Task: estimate the HSE06 result for F on O's site next to a vacancy of Zn in wurtzite ZnO (space group P63mc) (charge 0, spin 1/2, about C1 symmetry, nucleus: Zn with 4 O at 1.94 to 2.00 Å, 2.0 Å from the atom with the most spin, the lower in isotropic coupling's size of 2 such) (remark: the isotropic part lacks core polarization).
Answer: smallest-magnitude principal value of the ⁶⁷Zn hyperfine tensor -15.7 MHz, ⁶⁷Zn HFC tensor eigenvalue of intermediate magnitude -17.1 MHz and ⁶⁷Zn HFC tensor eigenvalue of greatest magnitude -21.4 MHz